* AsP3 [R3m, No. 160], substitutional Si on the As site, 1 in 16: optPBE-vdW (remark: doubtful: it includes the strain energy of another functional's geometry) ΔE_sub 0.12 eV
* SbSc2Se [P-6m2, No. 187], substitutional As on the Sb site, 1 in 12: PBEsol ΔE_sub -0.80 eV
* HfIr2Zn [Fm-3m], Al substituting for Zn, 1 in 8: rev-vdW-DF2 (remark: doubtful: it includes the strain energy of another functional's geometry) ΔE_sub -0.89 eV
* Nb6S8Sn [P-3, No. 147], substitutional Cl on the S site (4-fold site), 1 in 24: N12 (remark: doubtful: it includes the strain energy of another functional's geometry) ΔE_sub 0.96 eV
* palladium diselenide [Pa-3, No. 205], substitutional Re on the Pd site, 1 in 8: PBEsol ΔE_sub 0.24 eV
* LaPtAs [P63/mmc], Ge substituting for As, 1 in 12: PET-OMat-S (machine-learned potential) ΔE_sub 0.69 eV
* InNb [I4/mmm, No. 139], substitutional Pb on the In site, 1 in 12: HSE06 (remark: doubtful: the cells may differ in a second way, such as a distortion that only some of them made, so their differences needn't come from the stated change) ΔE_sub 0.25 eV
* AgTi2 [I4/mmm, No. 139], substitutional W on the Ag site, 1 in 9: r²SCAN ΔE_sub 0.94 eV
* CaMgP [I4/mmm, No. 139], substitutional Zn on the Mg site, 1 in 10: vdW-DF3-opt2 (remark: doubtful: it includes the strain energy of another functional's geometry) ΔE_sub 0.39 eV
* BaIr2 [P4332, No. 212], substitutional Cu on the Ir site, 1 in 16: PBEsol ΔE_sub 1.11 eV
* A15 niobium-tin, substitutional Na on the Nb site, 1 in 24: HSE06 ΔE_sub 1.94 eV
* ScIrRh6 [Fm-3m], Lu substituting for Sc, 1 in 4: BLYP (remark: doubtful: it includes the strain energy of another functional's geometry) ΔE_sub 0.56 eV
* In2LaMgPd4 [R-3m, No. 166], substitutional Li on the Mg site, 1 in 4: HSE06 ΔE_sub 0.34 eV
* brownmillerite-type dicalcium aluminate, substitutional Pd on the Al site (4-fold site), 1 in 8: SevenNet-0 (machine-learned potential) ΔE_sub 7.51 eV
* Al3Ba3Ga2 [P63/mmc, No. 194], substitutional In on the Ga site, 1 in 8: r²SCAN ΔE_sub 0.04 eV
* Cd3Hg3S2Te4 [Pm, No. 6], substitutional Cl on the Te site (site 2 of 4), 1 in 8: vdW-DF3-opt2 ΔE_sub -0.64 eV
* silver indium selenide [R-3m, No. 166], substitutional Mg on the Ag site, 1 in 7: PBEsol ΔE_sub -2.31 eV
* CdCu2GeSTe3 [Cm, No. 8], substitutional Br on the Te site (site 1 of 2), 1 in 12: SevenNet-0 (machine-learned potential) ΔE_sub -0.44 eV
* Hf4Se8SnTe2 [P3m1, No. 156], substitutional As on the Te site (site 1 of 2), 1 in 6: rev-vdW-DF2 (remark: doubtful: it includes the strain energy of another functional's geometry) ΔE_sub 0.97 eV
* AgGeO5Ta [C2/c, No. 15], substitutional Pt on the Ag site, 1 in 4: PBEsol ΔE_sub 2.73 eV
* YAlN2 [Pna21], Ga substituting for Y, 1 in 8: HSE06 ΔE_sub 2.40 eV
* AgBa2IrN [P4/mmm, No. 123], substitutional B on the N site, 1 in 6: HSE06 ΔE_sub 1.73 eV
* InN4Sc3 [I4/mmm, No. 139], substitutional Sn on the In site, 1 in 4: r²SCAN (remark: doubtful) ΔE_sub 0.90 eV
* TiCoSi [P-62m], Ag substituting for Si (next to 3 Co and 6 Ti), 1 in 9: PBEsol ΔE_sub 3.67 eV